Relaxed structures from a DFT study of interstitial O at the threading screw (c-type) dislocation in AlN (P63mc)

They can include metastable forms and reference structures, such as a clean host or a free molecule. Learned potentials proposed many of the starting structures, and made any amorphous part.

The host after the guest has left (336 Al and 336 N atoms), relaxed in r2SCAN:
672
Lattice="17.0646 -18.8737 2.4891 20.2065 18.8737 -2.4891 0 0 9.9566" pbc="T T T"
N 26.65 11.675 -1.413
N 17.376 11.682 -1.313
N 15.834 14.347 -1.279
N 20.463 11.695 -1.194
N 23.558 11.694 -1.229
N 18.914 14.41 -1.082
Al 14.229 9.903 -1.015
N 22.016 14.403 -1.039
Al 26.675 9.873 -0.87
Al 15.797 7.231 -0.818
Al 17.35 9.891 -0.755
Al 15.794 12.556 -0.804
N 20.461 17.107 -0.782
Al 25.106 7.197 -0.745
Al 23.561 9.89 -0.685
Al 25.126 12.575 -0.669
Al 17.339 4.508 -0.554
Al 18.895 7.194 -0.642
Al 22.001 7.193 -0.617
Al 20.453 9.89 -0.645
Al 18.903 12.589 -0.609
Al 22.014 12.585 -0.564
Al 20.442 4.5 -0.465
Al 23.552 4.497 -0.518
Al 17.341 15.276 -0.482
Al 20.461 15.278 -0.375
Al 18.891 1.81 -0.233
Al 21.993 1.807 -0.226
N 4.918 4.514 -0.108
Al 1.806 0.887 0.094
Al 4.906 0.887 0.093
Al 35.951 0.883 0.141
N 30.993 1.722 0.063
N 7.983 4.628 0.096
Al 14.112 -0.925 0.198
N 9.337 2.086 0.176
N 32.792 4.465 0.193
Al 26.544 -0.944 0.269
Al 7.946 0.933 0.252
Al 32.734 0.879 0.253
N 9.6 7.226 0.402
Al 15.764 -3.586 0.491
Al 25.069 -3.591 0.505
Al 6.459 3.604 0.481
N 11.159 9.922 0.547
N 11.07 -4.513 0.601
Al 29.636 -1.398 0.582
N 11.159 4.52 0.589
N 29.76 -4.502 0.692
Al 11.063 1.506 0.674
N 29.672 4.491 0.679
Al 12.666 -3.536 0.823
Al 7.982 6.363 0.807
N 12.708 7.222 0.763
Al 26.605 -6.325 0.886
Al 28.071 -3.732 0.928
Al 31.272 3.509 0.896
Al 9.45 3.784 0.883
N 28.18 7.188 0.882
N 14.257 9.921 0.888
N 12.871 1.971 1.037
N 26.635 9.874 1.03
N 7.987 -4.493 1.06
N 31.427 -1.915 1.051
N 26.573 4.538 1.125
N 14.277 4.564 1.099
N 15.812 7.222 1.082
N 17.361 9.906 1.143
N 15.813 12.614 1.09
Al 11.134 -6.298 1.179
N 9.572 -1.74 1.227
Al 11.118 6.32 1.168
N 25.064 7.205 1.151
N 23.538 9.901 1.215
N 25.099 12.594 1.233
Al 9.576 -9.006 1.32
Al 29.736 -6.28 1.283
N 28.021 1.898 1.312
N 17.338 4.479 1.346
Al 29.774 6.275 1.283
N 18.895 7.187 1.258
N 21.985 7.189 1.284
Al 12.672 9.017 1.322
N 20.45 9.897 1.255
N 18.914 12.609 1.29
N 22.005 12.603 1.335
N 4.912 -4.479 1.353
N 20.431 4.477 1.436
N 23.52 4.485 1.382
N 17.374 15.313 1.41
Al 9.572 -3.623 1.514
N 6.44 -1.776 1.533
Al 28.223 8.977 1.47
Al 14.224 11.713 1.486
N 20.466 15.304 1.523
Al 8.023 -6.308 1.554
Al 31.316 -3.612 1.628
N 15.762 1.751 1.58
N 25.042 1.785 1.573
Al 12.7 3.69 1.559
Al 28.15 3.724 1.64
Al 26.637 6.332 1.65
Al 14.232 6.355 1.579
Al 15.784 9.019 1.629
N 3.362 -1.77 1.676
N 34.386 -1.746 1.673
N 18.869 1.771 1.668
N 21.97 1.774 1.676
Al 25.099 8.994 1.724
Al 26.659 11.648 1.67
Al 17.328 6.303 1.817
Al 18.892 8.993 1.807
Al 21.998 8.993 1.84
Al 17.345 11.695 1.762
Al 15.78 14.401 1.762
Al 6.478 -3.611 1.921
Al 29.492 0.985 1.881
Al 15.765 3.611 1.916
Al 20.436 6.295 1.916
Al 23.541 6.301 1.864
Al 20.452 11.688 1.882
Al 23.559 11.686 1.85
N 17.293 -0.93 1.988
N 20.407 -0.923 1.975
N 23.494 -0.924 2.003
N 1.805 0.926 1.994
N 4.909 0.933 1.998
N 35.953 0.932 2.031
Al 25.082 3.621 1.964
Al 18.902 14.383 1.999
Al 22.015 14.379 2.039
Al 3.368 -3.601 2.084
N 14.089 -0.977 2.118
N 26.499 -0.908 2.119
N 7.952 0.944 2.117
Al 18.873 3.603 2.075
Al 21.98 3.603 2.089
Al 7.89 -0.883 2.227
Al 10.675 -0.712 2.207
N 29.38 -0.719 2.176
Al 14.129 0.948 2.187
N 32.739 0.975 2.169
N 18.867 -14.376 2.332
N 18.864 -3.614 2.254
N 21.977 -3.611 2.269
Al 32.712 -0.958 2.281
Al 4.904 -0.909 2.341
Al 17.307 0.91 2.334
Al 26.551 0.922 2.256
Al 20.466 17.072 2.286
N 15.735 -14.386 2.424
N 20.425 -6.296 2.434
N 15.748 -3.623 2.386
N 25.087 -3.609 2.411
Al 1.81 -0.908 2.383
Al 35.957 -0.908 2.384
Al 20.418 0.91 2.365
Al 23.515 0.914 2.351
N 10.977 1.005 2.437
N 6.478 3.628 2.387
N 17.309 -11.696 2.513
N 20.426 -11.677 2.483
N 18.869 -8.993 2.517
N 21.98 -8.972 2.55
N 17.313 -6.307 2.488
N 23.543 -6.294 2.53
N 23.525 -11.633 2.604
N 15.758 -9.016 2.629
N 14.185 -11.703 2.688
N 25.104 -8.973 2.733
N 14.205 -6.349 2.689
N 12.637 -3.687 2.729
Al 15.735 -1.771 2.725
Al 18.857 -1.783 2.66
Al 21.956 -1.781 2.672
Al 3.359 1.785 2.677
N 9.555 3.707 2.742
N 8.028 6.34 2.707
N 26.656 -6.284 2.788
N 28.179 -3.592 2.794
Al 25.025 -1.776 2.777
Al 6.441 1.791 2.776
Al 34.394 1.758 2.777
N 31.31 3.705 2.786
Al 17.315 -15.297 2.877
Al 20.424 -15.291 2.856
N 12.639 -9.008 2.885
Al 20.422 -4.479 2.907
Al 28.117 -1.704 2.921
Al 14.195 -15.309 3.039
Al 18.875 -12.598 3.032
N 11.07 -11.698 2.996
Al 17.322 -4.485 2.962
Al 23.526 -4.477 2.988
Al 9.495 1.86 3.045
Al 4.911 4.492 2.967
Al 15.768 -12.609 3.133
Al 21.973 -12.579 3.079
Al 17.33 -9.907 3.142
Al 20.427 -9.885 3.105
Al 18.878 -7.188 3.066
Al 21.975 -7.172 3.093
N 11.086 -6.313 3.08
N 11.159 6.293 3.069
Al 23.518 -9.856 3.221
N 9.536 -9.001 3.219
Al 15.786 -7.218 3.19
N 29.784 -6.228 3.186
Al 14.24 -4.548 3.174
Al 7.979 4.535 3.227
N 29.735 6.288 3.182
N 12.709 8.992 3.222
Al 14.224 -9.913 3.322
Al 25.079 -7.172 3.273
Al 26.618 -4.467 3.263
Al 12.726 -1.965 3.316
Al 31.416 1.966 3.342
Al 32.901 4.525 3.259
Al 12.658 -12.619 3.375
N 9.432 -3.728 3.383
N 28.193 8.98 3.37
N 14.268 11.695 3.384
Al 26.637 -9.855 3.474
Al 12.679 -7.217 3.476
N 7.963 -6.335 3.456
N 12.668 3.532 3.457
N 28.055 3.782 3.495
N 14.246 6.283 3.473
N 26.595 6.345 3.549
Al 9.567 7.212 3.472
N 15.807 8.988 3.528
Al 11.122 -9.913 3.623
Al 28.193 -7.151 3.586
N 31.34 -3.444 3.558
N 29.644 1.518 3.594
N 25.079 8.999 3.624
Al 11.127 9.916 3.623
N 26.642 11.665 3.571
Al 11.105 -4.524 3.667
Al 11.075 4.511 3.686
N 17.344 6.274 3.716
N 18.909 8.975 3.707
N 21.998 8.985 3.742
N 17.385 11.671 3.657
N 15.888 14.35 3.652
Al 9.571 -7.219 3.839
Al 29.734 -4.42 3.754
N 6.44 -3.577 3.831
N 10.969 -1.37 3.801
N 15.781 3.567 3.807
Al 29.771 4.492 3.761
N 20.441 6.274 3.816
N 23.528 6.283 3.767
N 20.468 11.689 3.783
N 23.556 11.699 3.751
N 25.058 3.594 3.871
Al 12.662 7.207 3.852
N 18.943 14.389 3.9
N 22.03 14.402 3.94
N 3.353 -3.572 3.983
N 18.879 3.575 3.974
N 21.975 3.575 3.989
Al 28.22 7.191 3.954
Al 14.225 9.901 3.966
N 7.915 -0.866 4.074
N 14.121 0.867 4.102
N 26.583 0.924 4.122
Al 26.666 9.871 4.113
Al 7.976 -4.599 4.176
Al 9.295 -2.058 4.206
N 4.896 -0.874 4.24
N 32.819 -0.851 4.212
N 17.305 0.877 4.228
Al 28.026 2.066 4.229
Al 14.194 4.496 4.152
Al 15.773 7.2 4.159
Al 25.083 7.224 4.241
Al 17.346 9.879 4.22
Al 15.815 12.556 4.155
N 20.522 17.104 4.188
N 1.814 -0.875 4.28
N 35.986 -0.868 4.271
N 20.424 0.881 4.264
N 23.526 0.885 4.254
Al 12.454 1.771 4.26
Al 26.592 4.604 4.254
Al 18.883 7.188 4.335
Al 20.449 9.887 4.333
Al 23.552 9.898 4.296
Al 25.126 12.58 4.31
Al 4.912 -4.504 4.431
Al 17.308 4.498 4.421
Al 21.989 7.196 4.363
Al 18.911 12.576 4.372
Al 22.015 12.586 4.415
Al 20.426 4.498 4.514
Al 23.528 4.508 4.462
Al 17.387 15.267 4.485
N 15.804 -1.828 4.62
N 18.89 -1.811 4.559
N 22.004 -1.806 4.574
N 3.393 1.813 4.577
Al 15.703 1.805 4.599
Al 20.482 15.276 4.599
Al 6.445 -1.808 4.67
N 25.147 -1.793 4.68
Al 31.268 -1.79 4.667
Al 34.406 -1.797 4.686
N 6.528 1.815 4.677
Al 18.858 1.808 4.738
Al 25.075 1.831 4.683
N 34.47 1.815 4.673
N 17.316 -15.262 4.776
N 20.432 -15.259 4.757
N 20.443 -4.496 4.808
Al 3.363 -1.806 4.759
N 28.315 -1.744 4.84
Al 21.976 1.81 4.756
N 14.194 -15.26 4.932
N 18.88 -12.578 4.932
N 17.331 -4.512 4.862
N 23.573 -4.487 4.893
N 9.708 1.865 4.903
N 4.944 4.505 4.87
N 15.762 -12.583 5.033
N 21.991 -12.563 4.98
N 17.329 -9.902 5.042
N 20.439 -9.88 5.006
N 18.885 -7.196 4.967
N 22 -7.178 4.994
N 23.55 -9.86 5.12
N 15.788 -7.238 5.089
N 14.267 -4.625 5.07
N 12.917 -2.083 5.149
Al 17.345 -0.883 5.06
Al 20.44 -0.883 5.053
Al 23.552 -0.874 5.086
Al 1.835 0.886 5.072
Al 4.946 0.884 5.082
Al 36.017 0.882 5.112
N 8.061 4.525 5.117
Al 17.315 -17.094 5.182
N 14.21 -9.893 5.222
N 25.122 -7.175 5.171
N 26.711 -4.467 5.159
Al 14.305 -0.929 5.224
Al 26.693 -0.83 5.159
Al 8.138 0.927 5.181
N 31.548 1.948 5.174
N 32.877 4.549 5.163
N 12.655 -12.552 5.27
Al 18.887 -3.58 5.333
Al 21.993 -3.576 5.346
N 29.583 -1.008 5.314
Al 32.996 0.88 5.285
Al 18.876 -14.396 5.409
N 26.674 -9.867 5.373
N 12.651 -7.22 5.378
Al 29.893 1.014 5.395
N 9.611 7.209 5.37
Al 15.771 -14.405 5.501
N 11.092 -9.902 5.523
N 28.245 -7.167 5.483
Al 20.434 -6.276 5.513
Al 15.791 -3.6 5.452
Al 25.106 -3.562 5.503
Al 6.483 3.586 5.475
N 11.156 9.898 5.522
Al 17.331 -11.704 5.59
Al 20.428 -11.685 5.561
Al 18.882 -8.989 5.594
Al 21.978 -8.968 5.63
Al 17.338 -6.293 5.562
Al 23.541 -6.267 5.611
N 11.093 -4.515 5.566
N 11.18 4.513 5.58
Al 23.517 -11.658 5.69
Al 15.794 -9.014 5.71
N 9.542 -7.212 5.74
N 29.852 -4.44 5.66
Al 11.191 -1.5 5.651
N 29.752 4.484 5.656
N 12.705 7.204 5.749
Al 14.234 -11.689 5.765
Al 25.086 -8.966 5.81
Al 14.268 -6.359 5.782
Al 9.583 3.538 5.804
Al 8.021 6.305 5.777
Al 26.649 -6.26 5.856
Al 12.801 -3.78 5.858
Al 28.226 -3.513 5.853
Al 31.401 3.633 5.925
N 28.194 7.186 5.856
N 14.26 9.895 5.864
Al 12.679 -9.01 5.963
N 9.384 -1.966 6.018
N 14.266 4.494 6.035
N 26.65 9.889 6.013
Al 11.126 -11.696 6.08
Al 11.133 -6.314 6.145
N 7.975 -4.557 6.08
N 28.251 1.79 6.109
N 15.808 7.196 6.055
N 25.089 7.191 6.14
N 17.371 9.877 6.119
N 15.851 12.545 6.056
N 12.683 1.743 6.201
N 26.648 4.491 6.15
Al 11.115 6.296 6.158
Al 29.785 6.27 6.247
N 18.902 7.178 6.236
N 20.458 9.891 6.235
N 23.55 9.898 6.196
N 25.112 12.603 6.209
Al 9.577 -9.005 6.297
Al 29.748 -6.245 6.257
N 4.915 -4.472 6.331
N 17.342 4.48 6.324
N 21.997 7.182 6.265
Al 12.673 9 6.3
N 18.923 12.596 6.273
N 22.015 12.602 6.315
N 20.445 4.472 6.415
N 23.55 4.467 6.364
Al 28.232 8.978 6.447
N 17.38 15.301 6.397
Al 9.552 -3.685 6.539
N 31.712 -1.85 6.548
N 15.814 1.779 6.503
Al 12.679 3.625 6.49
Al 14.227 6.308 6.532
Al 14.236 11.684 6.453
N 20.48 15.303 6.499
Al 8.018 -6.347 6.558
N 34.583 -1.78 6.583
N 6.495 -1.746 6.566
N 25.152 1.742 6.586
N 18.895 1.772 6.64
Al 28.256 3.579 6.563
Al 26.672 6.305 6.633
Al 15.785 8.997 6.602
Al 26.683 11.678 6.648
Al 31.407 -3.671 6.676
N 3.395 -1.766 6.66
N 22.008 1.767 6.657
Al 25.116 8.992 6.703
Al 17.365 11.658 6.743
Al 17.332 6.299 6.795
Al 23.557 6.29 6.843
Al 18.901 8.981 6.786
Al 22.008 8.988 6.819
Al 23.573 11.688 6.827
Al 15.845 14.287 6.78
Al 6.487 -3.605 6.9
Al 15.774 3.614 6.893
Al 25.124 3.593 6.944
Al 20.446 6.291 6.895
Al 20.464 11.683 6.862
N 17.344 -0.93 6.965
N 20.448 -0.923 6.953
N 23.574 -0.93 6.979
N 1.842 0.929 6.974
N 4.958 0.935 6.977
N 36.019 0.932 7.02
Al 18.918 14.377 6.973
Al 22.029 14.379 7.017
N 17.347 -17.06 7.081
Al 3.38 -3.598 7.066
N 26.783 -0.98 7.081
N 14.302 -0.94 7.088
Al 30.334 -0.731 7.052
N 8.163 0.981 7.102
Al 18.884 3.603 7.05
Al 21.999 3.598 7.07
N 18.883 -3.613 7.234
N 21.998 -3.611 7.245
Al 8.126 -0.944 7.172
Al 11.572 0.723 7.18
Al 14.36 0.887 7.199
Al 26.78 0.917 7.196
N 33.003 0.915 7.151
N 18.886 -14.375 7.31
Al 4.951 -0.906 7.324
Al 33.139 -0.905 7.324
Al 17.349 0.912 7.308
Al 20.446 0.91 7.341
Al 23.571 0.909 7.327
Al 20.493 17.068 7.277
N 15.765 -14.376 7.401
N 20.434 -6.298 7.413
N 15.773 -3.625 7.358
N 25.12 -3.613 7.395
N 11.28 -0.995 7.41
Al 1.851 -0.905 7.364
Al 36.06 -0.908 7.372
N 6.5 3.625 7.371
N 17.321 -11.691 7.491
N 20.438 -11.681 7.462
N 18.877 -8.994 7.495
N 21.99 -8.981 7.529
N 17.323 -6.309 7.464
N 23.551 -6.294 7.509
N 23.549 -11.666 7.587
N 15.768 -9.007 7.611
Al 18.891 -1.783 7.641
Al 21.999 -1.781 7.647
N 14.208 -11.675 7.668
N 25.107 -8.986 7.707
N 14.222 -6.335 7.682
N 26.663 -6.313 7.746
N 12.696 -3.702 7.717
N 28.243 -3.654 7.737
Al 15.811 -1.789 7.746
Al 25.132 -1.766 7.726
Al 3.391 1.787 7.653
Al 6.515 1.774 7.711
N 9.612 3.689 7.71
N 8.04 6.347 7.669
Al 20.442 -15.292 7.833
Al 34.472 1.781 7.813
N 31.288 3.532 7.806
Al 17.336 -15.296 7.855
N 12.645 -8.997 7.863
Al 17.338 -4.49 7.937
Al 20.436 -4.479 7.885
Al 4.923 4.485 7.949
Al 14.234 -15.303 8.004
Al 18.884 -12.598 8.011
N 11.088 -11.684 7.982
Al 18.885 -7.189 8.045
N 11.092 -6.287 8.047
Al 23.541 -4.473 7.971
Al 12.757 -1.855 8.018
Al 31.276 1.633 7.965
Al 15.78 -12.601 8.109
Al 21.985 -12.589 8.06
Al 17.336 -9.904 8.122
Al 20.432 -9.889 8.084
Al 21.982 -7.177 8.071
N 11.162 6.312 8.06
Al 23.529 -9.877 8.196
N 9.542 -8.984 8.199
Al 15.797 -7.213 8.178
Al 25.082 -7.185 8.243
N 29.778 -6.291 8.158
Al 14.27 -4.531 8.201
Al 26.639 -4.506 8.211
Al 8.007 4.547 8.156
N 29.735 6.236 8.152
N 12.711 8.998 8.2
Al 14.233 -9.898 8.305
Al 28.174 -1.899 8.26
Al 9.523 1.967 8.299
Al 32.874 4.436 8.255
N 28.198 8.963 8.347
Al 12.691 -12.582 8.364
Al 26.636 -9.876 8.449
N 9.584 -3.526 8.438
N 12.82 3.731 8.36
N 14.287 6.337 8.434
N 14.263 11.689 8.356
Al 12.683 -7.206 8.45
N 8.004 -6.279 8.453
N 31.42 -3.761 8.525
N 28.164 3.516 8.478
N 26.637 6.28 8.527
Al 9.567 7.212 8.456
N 15.818 9.005 8.503
Al 11.126 -9.902 8.604
Al 28.186 -7.183 8.565
Al 11.146 4.525 8.646
N 25.095 8.983 8.6
Al 11.122 9.902 8.603
Al 11.177 -4.506 8.664
N 29.89 -1.21 8.705
Al 29.792 4.444 8.74
N 17.357 6.284 8.698
N 23.543 6.271 8.741
N 18.913 8.98 8.687
N 22.004 8.983 8.72
Al 9.588 -7.201 8.83
Al 29.751 -4.516 8.754
N 6.47 -3.563 8.792
N 11.282 1.375 8.779
N 15.812 3.58 8.804
N 25.084 3.558 8.839
N 20.451 6.275 8.794
Al 12.678 7.219 8.819
N 18.899 3.575 8.95
Al 28.233 7.174 8.939
N 3.371 -3.571 8.964
N 14.337 0.869 9.046
N 21.991 3.572 8.967
Al 8.057 -4.492 9.134
N 8.133 -0.863 9.087
N 26.681 0.836 9.112
Al 31.568 -2.006 9.169
Al 9.798 -1.768 9.246
N 4.951 -0.873 9.217
N 33.003 -0.847 9.163
N 17.358 0.877 9.207
N 20.442 0.88 9.24
N 23.541 0.872 9.221
Al 12.957 2.061 9.181
Al 26.647 4.521 9.197
Al 14.275 4.602 9.151
N 1.836 -0.877 9.263
N 36.016 -0.878 9.275
Al 4.942 -4.494 9.407
N 18.856 -1.812 9.541
N 21.964 -1.813 9.545
Al 28.095 1.935 9.461
Al 6.551 -1.801 9.585
N 15.722 -1.813 9.648
N 25.042 -1.825 9.616
N 3.359 1.815 9.552
N 6.447 1.831 9.607
Al 15.808 1.811 9.64
Al 25.106 1.8 9.633
N 20.445 -15.257 9.734
Al 3.398 -1.805 9.732
Al 34.461 -1.805 9.739
N 34.344 1.804 9.712
N 17.329 -15.258 9.756
N 17.302 -4.506 9.841
N 20.422 -4.499 9.785
N 14.214 -15.266 9.908
N 18.88 -12.575 9.911
N 18.871 -7.194 9.947
N 23.535 -4.504 9.869
N 12.543 -1.864 9.876
N 15.761 -12.581 10.01
N 21.993 -12.569 9.96
N 17.319 -9.894 10.022
N 20.432 -9.882 9.984
N 21.984 -7.186 9.971
Al 17.303 -0.881 10.049
Al 20.413 -0.885 10.03
N 23.54 -9.871 10.094
N 15.759 -7.213 10.076
N 25.09 -7.215 10.144
N 26.608 -4.601 10.107
N 14.186 -4.527 10.092
N 27.937 -2.082 10.075
Al 23.502 -0.886 10.057
Al 17.352 -17.086 10.166
N 14.198 -9.904 10.205
N 12.64 -12.612 10.265
N 12.635 -7.215 10.349
Al 18.867 -3.581 10.311
Al 21.97 -3.579 10.324
Al 18.885 -14.392 10.388
N 26.667 -9.875 10.352
Al 15.776 -14.398 10.478
Al 20.428 -11.687 10.539
N 11.088 -9.916 10.503
N 28.223 -7.195 10.469
Al 17.323 -6.287 10.545
Al 20.423 -6.277 10.49
Al 17.327 -11.699 10.569
Al 18.876 -8.987 10.572
Al 21.973 -8.973 10.606
Al 23.525 -6.28 10.584
Al 14.22 -11.711 10.746
Al 23.52 -11.664 10.66
Al 15.777 -9.006 10.689
N 9.545 -7.208 10.727
Al 25.072 -8.986 10.788
Al 14.225 -6.308 10.754
Al 12.672 -9.008 10.941
Al 11.119 -11.718 11.054
N 17.303 -17.063 12.067
